Computed values

Task: estimate the PBEsol result for interstitial C at the asymmetric 22° grain boundary (10 -9 -1 7)/(5 -11 6 7) in hcp Ru (site ranked 53 of 101 from the most stable by a learned potential, 0.84 solute atoms per nm²) (remark: not checked against measurements).
Answer: segregation energy from its most stable site in bulk Ru (negative if bound) -0.75 eV